Calculated properties

Within DFT-r2SCAN, silver tin fluoride (AgSnF₅) (C2/c) is found to have a calculated Eg^dir (with SOC) of 1.76 eV.
Within DFT-r2SCAN, sodium actinium gold oxide (NaAc₄AuO₈) (Cmmm) is found to have a calculated Eg^dir (with SOC) of 2.18 eV.